Formula; Symmetry; System; Method; Remark; Result
Nb2CoAl3; -; (10-10) film, about 13 Å thick (on the ordered crystal's own axes), with Si for the outermost Al; PBEsol; -; work function 4.02 eV
HfMnF6; Fm-3m; -; PBEsol+DMFT; -; "largest lasting moment of a d shell in the paramagnet 4.915 μB; largest instantaneous moment of a d shell 4.923 μB"
CaV2O6; C2/m; Cr substituting for V, 16.7% Cr; HSE06; doubtful; calculated widest gap near the Fermi level 3.289 eV
ZnPb3STeSe2; Amm2; -; PET-OMAD-S (machine-learned potential); -; bulk modulus 29 GPa
NiLaO6I(11-20) surface; P312; 7.8 Å film; SOGGA; -; electron affinity 5.04 eV
rock-salt TaC; -; substitutional Pd impurity at the Ta site (PdTa), 1 in 16; r²SCAN-L; doubtful: it includes the strain energy of another functional's geometry; substitution energy 4.76 eV
ScLaO3; P2_1/m; neutral La vacancy (VLa), 30-atom cell; HSE06; -; "mean outward shift of the defect site's first shell of neighbours 0.262 Å; largest shift of a host atom 0.487 Å"
ZnAuPd2; P4/mmm; substitutional Hg impurity at the Au site (HgAu), 1 in 8; HISS; -; density of states within about 0.4 eV of the Fermi level 0.192 states/eV per atom
TaTi2Si6(0 0 1) surface; C222; 13.1 Å film; PET-OMat-S (machine-learned potential); -; surface energy 1.63 J/m2
BiLuYSbO8; C2; -; HSE06; -; "density 7.979 g/cm³; mean distance to the nearest neighbour 2.024 Å; lattice constant a 7.037 Å; lattice constant b 10.97 Å; lattice constant c 5.106 Å; β of the conventional cell 130.3 °"
LiNbO3-type MgTiO3; R3c; Zn substituting for Mg, 1 in 8; HSE06; -; "lattice constant a 5.063 Å; lattice constant c 13.70 Å; mean distance from the doped site to its 6 nearest neighbours 2.128 Å; change in volume per atom 0.146 %"
Ag2MgSiS4(1 0 0) surface; I-42m; 5.5 Å film; r²SCAN+D3(BJ); -; ionization energy 5.94 eV